First-principles data

## amorphous InGaZnO₄ (a-InGaZnO₄), In atom (bonded to 5 O; to 6 O without the defect; 2.37 Å from the defect) at an O vacancy holding one H (charge -1; as H on metal; the missing O was bonded to 2 Ga and 1 Zn; nearest metals In at 2.0 Å, In at 2.1 Å, In at 2.4 Å, Ga at 2.8 Å and Ga at 3.5 Å)
HSE06 on r2SCAN geometries results
remark: such values missed their lab check, which had only other elements; a learned potential made the glass; it may ionize in a larger cell; metals trap two of the electrons, and in HSE06 such forms are almost never as stable as charge +1
C_Q(¹¹⁵In): -365 MHz